Ti4AlGaO2 (space group P-3m1, #164), m/n superlattice, m = 2, n = 2; GGA-PBEsol; calculated E_gap 0.00 eV
BaAu2Al2 (space group P4/nmm, #129); rSCAN; ΔHf -0.63 eV/atom
CuIn2AsS2 (space group I-4m2, #119); HSE; calculated E_gap 0.66 eV
FeNiCo6Al4 (space group Pmmm, #47), m/n superlattice, m = 2, n = 2; PET-OMat-S (machine-learned potential); V/N 11.5 A^3/atom
NiPtGe4 (space group P2/m), 1 + 1 superlattice; GGA-PBEsol; V/N 16.2 A^3/atom
Hf2Au2InGa (space group R3m, #160), m/n superlattice, m = 1, n = 1; WC; hole eff. mass (directional harmonic avg.) 0.741 m₀
cubic perovskite calcium zirconate; HSE; calculated E_gap 4.90 eV
Al4N2PAs (space group Amm2, #38); GGA-PBEsol; V/N 15.2 A^3/atom
MgHf2C (space group R-3m, #166); PET-MAD-S 1.6 (machine-learned potential); V/N 17.9 A^3/atom
Ba2Cu2BiAs (space group P-6m2, #187), m/n superlattice, m = 1, n = 1; GGA-PBEsol; ΔHf -0.63 eV/atom
MgRu2CoC (space group P4/mmm, #123); HSE03; near-Fermi-level density of states (DOS, window half-width ≈ 0.4 eV) 0.487 states/eV per atom
ordered Sn0.5Ge0.5S (space group P21/c, #14), m/n superlattice, m = 2, n = 2; revM06; calculated E_gap 2.98 eV
O1-nickel dioxide (space group P-3m1, #164); HSE; calculated E_gap 2.38 eV
MoCoIr2 (space group P4/mmm, #123); rVV10; near-Fermi-level density of states (DOS, window half-width ≈ 0.4 eV) 0.988 states/eV per atom
Li2TaNbFe2Sn2 (space group Pmn21), 2 + 2 superlattice; r²SCAN; V/N 14.3 A^3/atom
CdZn2Sb2 (space group P-3m1, #164); HSE (remark: doubtful: it includes the strain energy of another functional's geometry); ΔHf -0.04 eV/atom